Calculated properties

Formula & Space group & Case & Method & Remark & Defect formation energy [eV] \\
\hline
MgCd$_2$ZnS$_4$ & No. 160 & neutral sulfur vacancy (V$_\text{S}$) (next to 3 Mg and 1 Zn), 32-atom cell, chemical potentials of the pure elements & PET-OMat-S (machine-learned potential) & - & 3.97 \\
LaYAsSb & No. 160 & neutral lanthanum on the yttrium site (La$_\text{Y}$), 28-atom cell, chemical potentials of the pure elements & DFT (LDA) & doubtful: it includes the strain energy of another functional's geometry & -0.13 \\